When rhombohedral Al4Pd2IrLa (space group R-3m) is calculated with r²SCAN, the minimum iridium–aluminum bond distance d_min is 2.55 Å, the minimum palladium–aluminum bond distance d_min is 2.57 Å and the minimum lanthanum–aluminum bond distance d_min is 3.22 Å.